DFT results

| compound | symmetry | functional | remark | formation energy [eV per atom] |
|---|---|---|---|---|
| Fe₂GaTi₃ | P4/mmm, #123 | DFT (LDA) | doubtful: it includes the strain energy of another functional's geometry | -0.50 |
| ordered Sr₀.₅Ca₂.₅Ga₂P₄ | C2, #5 | hybrid DFT (HSE06) | - | -0.96 |